thallium-doped 3C-SiC (F-43m) with [Tl_Si] = 7.6×10²⁰ cm⁻³ (1.56% of that sublattice), periodically doped with neutral impurities, r2SCAN cell parameters from before doping, excluding SOC by r2SCAN meta-GGA (remark: not checked against measurements; its carriers are neither clearly free nor bound) → ΔE_CBM (doped minus undoped, host cores aligned) 0.076 eV, spectral weight retained by the conduction band edge 96 %, Tl contribution to the conduction band minimum 1.4 %, Ec(minority spin) − Ec(majority spin) 0.005 eV
heavily mercury-doped GaN (P63mc, 6.25% of the gallium replaced, 2.7×10²¹ dopant atoms/cm³), periodically doped with neutral impurities, r2SCAN cell parameters from before doping, excluding SOC by TASK on r2SCAN geometries (remark: not checked against measurements) → ΔE_CBM (doped minus undoped, host cores aligned) -0.145 eV, spectral weight retained by the conduction band edge 96 %, Hg contribution to the conduction band minimum 6.5 %, Ec(minority spin) − Ec(majority spin) 0.074 eV
3C-SiC (space group F-43m) doped with 3.0×10²¹ cm⁻³ Be occupying 6.25% of the Si sites, periodic dopant array, charge state q = 0, cell fixed to the undoped r2SCAN lattice, local symmetry -43m, no SOC by HSE06 on r2SCAN geometries (remark: not checked against measurements; another form is close in energy, and other methods may prefer it; its carriers are neither clearly free nor bound) → ΔE_CBM (doped minus undoped, host cores aligned) 0.277 eV, spectral weight retained by the conduction band edge 99 %, Be contribution to the conduction band minimum 1.2 %
3C-SiC (space group F-43m) doped with 1.5×10²¹ cm⁻³ Mg occupying 3.12% of the Si sites, periodically doped with neutral impurities, r2SCAN cell parameters from before doping, excluding SOC by TASK on r2SCAN geometries (remark: not checked against measurements; its carriers are neither clearly free nor bound) → ΔE_CBM (doped minus undoped, host cores aligned) 0.115 eV, spectral weight retained by the conduction band edge 98 %, Mg contribution to the conduction band minimum 0.7 %, Ec(minority spin) − Ec(majority spin) 0.003 eV
Si-doped AlP (F-43m, 7.6×10²⁰ cm⁻³, 3.12% of P sites substituted), periodic dopant array, charge state q = 0, cell fixed to the undoped r2SCAN lattice, local symmetry -43m, no SOC by HSE06 on r2SCAN geometries (remark: not checked against measurements; another form is close in energy, and other methods may prefer it; its carriers are neither clearly free nor bound) → ΔE_CBM (doped minus undoped, host cores aligned) 0.027 eV, spectral weight retained by the conduction band edge 100 %, Si contribution to the conduction band minimum 1.0 %
Sb-doped CdTe (F-43m, 2.3×10²⁰ cm⁻³, 1.56% of Te sites substituted), ordered neutral dopants, r2SCAN+rVV10 lattice parameters of the pristine host, spin-orbit coupling neglected by r2SCAN meta-GGA (remark: not checked against measurements; its carriers are neither clearly free nor bound) → ΔE_CBM (doped minus undoped, host cores aligned) 0.028 eV, spectral weight retained by the conduction band edge 100 %, Sb contribution to the conduction band minimum 0.7 %
2H-MoSe2 (P63/mmc) with Zr on 4.17% of the Mo sites (6.7×10²⁰ cm⁻³), bulk layered crystal, periodic array of neutral dopants, at the undoped r2SCAN+rVV10 lattice, no spin-orbit coupling by TASK on r2SCAN+rVV10 geometries (remark: not checked against measurements; its carriers are neither clearly free nor bound) → ΔE_CBM (doped minus undoped, host cores aligned) 0.036 eV, spectral weight retained by the conduction band edge 94 %, Zr contribution to the conduction band minimum 0.2 %
2H-MoTe2 (P63/mmc) with P on 1.56% of the Te sites (4.1×10²⁰ cm⁻³), bulk layered crystal, periodic array of neutral dopants, at the undoped r2SCAN+rVV10 lattice, no spin-orbit coupling by TASK on r2SCAN+rVV10 geometries (remark: not checked against measurements; its carriers are neither clearly free nor bound) → ΔE_CBM (doped minus undoped, host cores aligned) 0.026 eV, spectral weight retained by the conduction band edge 97 %, P contribution to the conduction band minimum 0.2 %, Ec(minority spin) − Ec(majority spin) 0.016 eV